Computed values

| crystal | symmetry | system | functional | remark | E_f [eV] |
|---|---|---|---|---|---|
| Ni2ScZr | Fm-3m, #225 | neutral V_Sc defect, 32-atom cell, from the pure elements | mBEEF | doubtful: it includes the strain energy of another functional's geometry | 2.37 |
| ordered Sc0.5In0.5N | P-4m2, #115 | neutral F_i defect, 32-atom cell, from the pure elements | r²SCAN | - | -1.18 |
| Ni7Sn8 | P2/m, #10 | neutral Ni_Sn defect (next to 7 Ni), 30-atom cell, Ni-rich | SevenNet-l3i5 (machine-learned potential) | - | 0.68 |
| Al4CoFe2 | I4/mmm, #139 | neutral Co_Al defect, 28-atom cell, from the pure elements | r²SCAN | doubtful | 0.63 |
| ruthenium(III) iodide (RuI3) | P-31m, #162 | neutral I_Ru defect, 24-atom cell, I-rich | PET-OMat-S (machine-learned potential) | doubtful: it includes the strain energy of another functional's geometry | 0.84 |
| GeIrSr2 | Amm2, #38 | neutral V_Ir defect, 32-atom cell, from the pure elements | HSE06 | doubtful: it includes the strain energy of another functional's geometry | 0.87 |
| CGe3Si6 | Imm2, #44 | neutral C_Ge defect (site 2 of 3), 50-atom cell, from the pure elements | LDA | doubtful: it includes the strain energy of another functional's geometry | 1.15 |
| Cr2O6ScV | R3, #146 | neutral v_Sc defect, 40-atom cell, from the pure elements | r²SCAN | doubtful | 6.70 |
| Ca2VIr3 | P63/mmc | neutral V vacancy, 36-atom cell, from the pure elements | AM05 | doubtful: it includes the strain energy of another functional's geometry | 2.85 |
| AlAs6In5 | P-1, #2 | neutral In_Al defect, 48-atom cell, from the pure elements | PET-OMAD-S (machine-learned potential) | - | 0.23 |
| NbPd4Pt | Cmmm, #65 | neutral V_Pt defect, 36-atom cell, from the pure elements | PBEsol | - | 2.01 |
| ordered Sc0.875Ga0.125N | C2/m, #12 | neutral Ga_Sc defect (site 3 of 4), 32-atom cell, from the pure elements | HSE06 | doubtful: it includes the strain energy of another functional's geometry | 4.52 |
| O8Si3Zr | Cmmm, #65 | neutral V_O defect (next to 3 Si), 24-atom cell, from the pure elements | PBEsol | - | 6.13 |
| Sr2PtI | P21/m | neutral Sr vacancy (7-fold site), 32-atom cell, from the pure elements | LDA | doubtful: it includes the strain energy of another functional's geometry | 2.65 |
| ordered InP0.25As0.5Sb0.25 | P-42m, #111 | neutral In_P defect, 32-atom cell, from the pure elements | r²SCAN+SOC | doubtful: it includes the strain energy of another functional's geometry | 1.95 |
| ordered In0.25Ga0.75Te0.25Se0.75 | P3m1, #156 | neutral In_Te defect, 32-atom cell, from the pure elements | rVV10 | doubtful | 1.82 |
| GeSi9Sn4 | Cm, #8 | neutral V_Sn defect (site 4 of 4), 42-atom cell, from the pure elements | HSE06 | doubtful: it includes the strain energy of another functional's geometry | 2.12 |
| FeIrRhV | I-4m2, #119 | neutral v_Ir defect, 32-atom cell, from the pure elements | PET-OMat-S (machine-learned potential) | - | 2.61 |
| Co2Pt | I4/mmm, #139 | neutral C_i defect, 27-atom cell, Pt-rich | LDA | doubtful: it includes the strain energy of another functional's geometry | 0.33 |
| CoRu3TaTi3 | P4mm, #99 | neutral V_Ru defect (next to 1 Co, 5 Ru, 4 Ta and 4 Ti), 32-atom cell, from the pure elements | PBEsol | doubtful | 2.35 |
| LaNi10Sc | Pmmm, #47 | neutral V_Ni defect (site 1 of 5), 24-atom cell, from the pure elements | r²SCAN | - | 1.72 |
| ordered Zr0.5Ti0.5GeO4 | Cm, #8 | neutral H_i defect, 36-atom cell, from the pure elements | LDA | doubtful: it includes the strain energy of another functional's geometry | 0.58 |
| Co3Cu2 | Cm | neutral Co vacancy (site 6 of 6), 30-atom cell, Cu-rich | BEEF-vdW | doubtful: it includes the strain energy of another functional's geometry | 1.34 |
| IrMg6 | Cmcm, #63 | neutral V_Ir defect, 42-atom cell, Ir-rich | r²SCAN | - | 2.06 |
| GeNi3Si2 | P2_1/m, #11 | neutral Ge_Ni defect (next to 2 Ge, 4 Ni and 4 Si), 24-atom cell, from the pure elements | TM | doubtful: it includes the strain energy of another functional's geometry | 3.22 |
| Al7Cu | P1, #1 | neutral V_Al defect (next to 11 Al and 1 Cu), 32-atom cell, Cu-rich | HSE06 | doubtful: it includes the strain energy of another functional's geometry | 0.51 |
| FeNi2S4 | I4_1/amd, #141 | neutral Fe_S defect, 28-atom cell, from the pure elements | PET-OMat-S (machine-learned potential) | - | 2.70 |
| NaCl-type uranium arsenide | - | neutral V_U defect, 32-atom cell, As-rich | r²SCAN | doubtful: it includes the strain energy of another functional's geometry | 0.13 |
| Cs2S2Se | Cmc2_1, #36 | neutral V_Cs defect (site 1 of 2), 40-atom cell, from the pure elements | PET-OMat-S (machine-learned potential) | - | 2.05 |
| Cu2Mg4Y | R-3m, #166 | neutral V_Y defect, 28-atom cell, from the pure elements | PBEsol | doubtful | 1.63 |
| SnSi4Ge5 | R3m | neutral Li interstitial, 30-atom cell, from the pure elements | SevenNet-l3i5 (machine-learned potential) | - | -0.06 |
| ordered Ba0.5Ca0.5RhGe | P4mm, #99 | neutral Ge_Rh defect, 24-atom cell, from the pure elements | MACE-MPA-0 (machine-learned potential) | - | 1.69 |